First-principles data

Task: estimate the MACE-MPA-0 (machine-learned potential) result for Ni5Si (Pmmn).
Answer: shear modulus (Hill average) 72.01 GPa, Young's modulus (Hill average) 193.4 GPa, Poisson's ratio (Hill average) 0.343, longitudinal speed of sound in a polycrystal 6.047 km/s, transverse speed of sound in a polycrystal 2.955 km/s and elastic Debye temperature 447.2 K

Task: estimate the PET-MAD-S 1.6 (machine-learned potential) result for TiCu3AgAl (Amm2).
Answer: shear modulus (Hill average) 43.80 GPa, Young's modulus (Hill average) 118.0 GPa, highest zone-centre vibration of the computed cell 309.6 cm⁻¹, energy of mixing from TiCu4Al and TiAg4Al in the Cmmm structure 47.96 meV/atom, Poisson's ratio (Hill average) 0.347 and longitudinal speed of sound in a polycrystal 4.976 km/s

Task: estimate the MACE-MPA-0 (machine-learned potential) result for Mg2Ni3In (P6_3/mmc).
Answer: shear modulus (Hill average) 31.56 GPa, Young's modulus (Hill average) 84.79 GPa, elastic constant C11 138.4 GPa, elastic constant C12 60.26 GPa, elastic constant C13 65.90 GPa and elastic constant C33 152.8 GPa

Task: estimate the PET-OMAD-S (machine-learned potential) result for ScZr7 (Immm).
Answer: shear modulus (Hill average) 28.30 GPa, Young's modulus (Hill average) 76.00 GPa, Poisson's ratio (Hill average) 0.343, longitudinal speed of sound in a polycrystal 4.329 km/s, transverse speed of sound in a polycrystal 2.117 km/s and elastic Debye temperature 250.9 K